crystal  space group  theory  remark  result
NaAg2TaSe4  I-42m  r2SCAN+rVV10  -  V/N 24.7 Å³ per atom
MgTe with 17% ZnTe, doped with 10^15.8 cm⁻³ N, grown at 700 °C with anion share 0.7 and 10^0 bar of hydrogen, annealed at 600 °C  -  HSE (33% exact exchange) defect energies in mass action  an upper limit  log10 of the number of compensating elementary charges per cm³ 12
Co2VSi  F-43m  DFT (r2SCAN)  -  computed E_g 0.00 eV
ScMoRu2  Fm-3m  r2SCAN+rVV10  -  V/N 15.2 Å³ per atom